When B on Al's site next to Ga on Al's site in wurtzite AlN in P63mc (charge +1, C1 symmetry) is calculated with r²SCAN, the ⟨d(B–N)⟩ over 3 N neighbors of the defect B is 1.528 Å and the net spin magnetic moment is 1 μ_B.